tetragonal IrO2 (100) surface (P42/mnm, no. 136), 6.8 Å thick film by r²SCAN+D3(BJ) -> workfunction 6.41 eV
fcc Cu (001) surface, 7.1 Å thick film by revPBE -> workfunction 4.34 eV [experiment: work function = 4.6 eV (single crystal, (001) face)]
orthorhombic YGe3 (001) surface (Cmcm, no. 63), 5.8 Å thick film by GGA-PBEsol -> workfunction 4.04 eV
TaGa3 (I4/mmm), (100) surface, 3.8 Å film by GGA-PBEsol -> workfunction 4.00 eV
CoB (Pnma), (100) surface, 5.1 Å film by GGA-PBEsol -> workfunction 4.43 eV
ThCr2Si2-type Rh2BaAs2 (101) surface, 7.7 Å thick film by rev-vdW-DF2 -> workfunction 3.74 eV
tetragonal NbTiO4 (100) surface (I-4m2, no. 119), 5.9 Å thick film by GGA-PBE -> workfunction 3.71 eV
rhombohedral Y4LaN5 (11-20) surface (R-3m, no. 166), 5.3 Å thick film by r²SCAN+rVV10 -> workfunction 2.67 eV
B20 CoSi (001) surface (P213, no. 198), 4.4 Å thick film by GGA-PBE -> workfunction 4.62 eV [experiment: CoSi (P213): work function = 4.87 eV (polycrystal)]
monoclinic AlMnCrSb (001) surface (P21, no. 4), 9.9 Å thick film by r²SCAN+rVV10 (remark: doubtful) -> workfunction 4.34 eV
trigonal NiSi2 (11-20) surface (P-3m1, no. 164), 5.7 Å thick film by GGA-PBE -> workfunction 4.35 eV [experiment: NiSi2 (Fm-3m): work function = 5.03 eV]
1T-PtSe2 (P-3m1, no. 164), 2D form, 3 layers thick by LDA+SOC -> workfunction 4.97 eV
trigonal Sn3CuAu2 (10-10) surface (P-3m1, no. 164), 11.1 Å thick film by r²SCAN -> workfunction 4.46 eV
MoNb, (100)-oriented slab, thickness ~8 Å, Ta replacing the outermost Mo atoms by WC -> workfunction 3.23 eV
orthorhombic PtIr (010) surface (Pmmn, no. 59), 11.6 Å thick film by r²SCAN -> workfunction 5.66 eV
ScGeSbTe4, neutral Te-on-Sb antisite in a sheet, cell size N_atoms = 28 by GGA-PBEsol (remark: doubtful) -> workfunction 4.85 eV
beta-MoGe2 (110) surface (I4/mmm, no. 139), 11.8 Å thick film by GGA-PBEsol -> workfunction 4.36 eV
B2 CoFe (Pm-3m), (110) surface, 5.9 Å film by vdW-DF -> workfunction 4.47 eV
orthorhombic Ti2ZrHfN2 (100) surface (Cmmm, no. 65), 7.0 Å thick film by GGA-PBEsol -> workfunction 3.63 eV
MnP-type PtSi (001) surface, 9.0 Å thick film by r²SCAN -> workfunction 4.90 eV [experiment: PtSi (Pnma): work function = 4.97 eV]
PbCl2, Te substituting for Cl in a sheet, 12.5% Te by LAK (remark: doubtful) -> workfunction 6.42 eV
VS2, 2D form by GGA-PBEsol -> workfunction 5.98 eV
tetragonal Au4Mn (110) surface (I4/m, no. 87), 9.1 Å thick film by GGA-PBEsol -> workfunction 4.99 eV
BiRh, (10-10)-oriented slab, thickness ~7 Å, Zn replacing the outermost Bi atoms by GGA-PBEsol -> workfunction 4.75 eV
Ni2MnIn (Fm-3m), (110) surface, 8.4 Å film by RPBE -> workfunction 4.13 eV
Al2CuS4, Zn substitutional on Al (4-fold site) in a sheet, 1 out of 8 by AM05 (remark: doubtful) -> workfunction 6.62 eV
Cu3SbSe4 (I-42m), (100) surface, 8.4 Å film by GGA-PBEsol -> workfunction 4.96 eV
monoclinic RuCoNa2O4 (010) surface (C2/m, no. 12), 7.6 Å thick film by GGA-PBEsol -> workfunction 3.18 eV
LaCu2Ge2 (I4/mmm), (100) surface, 4.2 Å film by GGA-PBE -> workfunction 3.84 eV
cubic CoFeNbSi (110) surface (F-43m, no. 216), 6.2 Å thick film by GGA-PBE -> workfunction 4.29 eV
TaPtS3Se (Pm), sheet, 2 layers by DFT-LDA -> workfunction 5.19 eV
orthorhombic SnCuAg2 (100) surface (Pmn21, no. 31), 9.2 Å thick film by vdW-DF -> workfunction 4.37 eV